Calculated properties

Calculations on gaseous MoI3⁻ (quintet, anion of: molybdenum triiodide) with ωB97X-D3(BJ) yield a shortest Mo–I bond length (central atom to ligand) of 2.646 Å, a maximum centre-to-ligand Mo–I distance of 2.687 Å, a smallest I–Mo–I bond angle of 106 ° and a largest I–Mo–I bond angle of 147 °.